MACE-MPA-0 (machine-learned potential) gives a (10-10)-oriented Ti2Co3Ga surface (#164) (d_slab = 10.6 Å) a surface energy of 2.2 J m-2. MACE-MPA-0 (machine-learned potential) gives a (100)-oriented Mg2CdZnO4 surface (#121) (d_slab = 9.4 Å) a surface energy of 2.1 J m-2. HISS gives the (010) surface of CdZn2Te3 (Imm2) (19.7 Å film) (remark: doubtful: it includes the strain energy of another functional's geometry) a surface energy of 0.3 J m-2. DFT-LDA predicts that a (001)-oriented Hf2CuSi4 surface (#63) (d_slab = 7.3 Å) (remark: doubtful: it includes the strain energy of another functional's geometry) has a surface energy of 2.2 J m-2. r2SCAN meta-GGA gives a (10-11)-oriented LiSnAs surface (#166) (d_slab = 10.8 Å) (remark: doubtful: it includes the strain energy of another functional's geometry) a surface energy of 0.3 J m-2. DFT (PBEsol) gives a (110)-oriented Sr3Ca4Zn surface (#123) (d_slab = 8.2 Å) a surface energy of 0.5 J m-2. HSE06 hybrid DFT predicts that a (010)-oriented Ag3BrI2 surface (#44) (d_slab = 6.7 Å) (remark: doubtful) has a surface energy of 0.1 J m-2. DFT (PBEsol) gives the (110) surface of AuGeP2 (I-42d) (5.9 Å film) a surface energy of 0.8 J m-2. mBEEF gives the (11-20) surface of Na3LaCl6 (R-3) (10.5 Å film) (remark: doubtful: it includes the strain energy of another functional's geometry) a surface energy of 0.3 J m-2. EAM (force field) predicts that a (11-20)-oriented Pt3Ag surface (#166) (d_slab = 8.3 Å) has a surface energy of 2.1 J m-2. SevenNet-l3i5 (machine-learned potential) predicts that a (101)-oriented VMo4Si3 surface (#140) (d_slab = 6.4 Å) has a surface energy of 2.3 J m-2. r²SCAN+SOC gives a (010)-oriented Ag3SF2 surface (#71) (d_slab = 9.8 Å) (remark: doubtful: it includes the strain energy of another functional's geometry) a surface energy of 0.4 J m-2. HISS predicts that a (100)-oriented SnHgS2 surface (#2) (d_slab = 3.7 Å) (remark: doubtful: it includes the strain energy of another functional's geometry) has a surface energy of 0.2 J m-2. PET-OMat-S (machine-learned potential) predicts that a (100)-oriented ScCo2BSi surface (#107) (d_slab = 7.2 Å) has a surface energy of 2.4 J m-2. DFT (PBEsol) gives a (100)-oriented LaSc2Rh9 surface (#12) (d_slab = 4.2 Å) a surface energy of 2.1 J m-2. r²SCAN+D4 predicts that a (100)-oriented Rb3AuI2 surface (#139) (d_slab = 7.6 Å) has a surface energy of 0.2 J m-2. r²SCAN+SOC gives the (010) surface of Nb5Te (Cmmm) (13.7 Å film) (remark: doubtful: it includes the strain energy of another functional's geometry) a surface energy of 2.9 J m-2. PET-OMat-S (machine-learned potential) gives a (11-20)-oriented CaHgI2 surface (#166) (d_slab = 11.0 Å) a surface energy of 0.2 J m-2. r2SCAN meta-GGA gives a (11-20)-oriented AgIn3 surface (#187) (d_slab = 9.7 Å) (remark: doubtful: the cells may differ in a second way, such as a distortion that only some of them made, so their differences needn't come from the stated change) a surface energy of 0.3 J m-2. SG4 gives a (001)-oriented YRe4Si2 surface (#136) (d_slab = 4.1 Å) (remark: doubtful: it includes the strain energy of another functional's geometry) a surface energy of 3.1 J m-2. r2SCAN meta-GGA gives a (11-20)-oriented PtNiF2 surface (#166) (d_slab = 7.0 Å) a surface energy of 0.8 J m-2. DFT-LDA gives a (110)-oriented Zr2MoCu surface (#123) (d_slab = 4.7 Å) (remark: doubtful: it includes the strain energy of another functional's geometry) a surface energy of 1.9 J m-2. PET-OMAD-S (machine-learned potential) predicts that a (010)-oriented Zr5C4N surface (#71) (d_slab = 9.3 Å) has a surface energy of 1.7 J m-2. rev-vdW-DF2 gives a (10-11)-oriented Co2ZnSn4 surface (#166) (d_slab = 10.8 Å) (remark: doubtful: it includes the strain energy of another functional's geometry) a surface energy of 1.0 J m-2. r2SCAN meta-GGA predicts that the (110) surface of NiAlGe (F-43m) (3.9 Å film) has a surface energy of 1.4 J m-2. r2SCAN meta-GGA predicts that a (010)-oriented Ag2CdGeSe3Te surface (#8) (d_slab = 8.4 Å) has a surface energy of 0.3 J m-2. PET-OMat-S (machine-learned potential) gives the (001) surface of Sr2Ag (C2/m) (22.5 Å film) a surface energy of 0.3 J m-2. DFT-LDA gives a (110)-oriented Cs2NaTiF6 surface (#225) (d_slab = 6.2 Å) (remark: doubtful: it includes the strain energy of another functional's geometry) a surface energy of 0.5 J m-2. PET-MAD-S 1.6 (machine-learned potential) gives a (100)-oriented Pd8As2P surface (#12) (d_slab = 20.2 Å) a surface energy of 1.1 J m-2. TM gives the (11-20) surface of AgCu6 (R-3) (6.8 Å film) (remark: doubtful: it includes the strain energy of another functional's geometry) a surface energy of 2.0 J m-2. MACE-MPA-0 (machine-learned potential) predicts that a (100)-oriented BaScAu surface (#129) (d_slab = 7.2 Å) has a surface energy of 0.6 J m-2. DFT (PBEsol) predicts that a (100)-oriented NbNi2Si2 surface (#139) (d_slab = 7.2 Å) has a surface energy of 2.6 J m-2.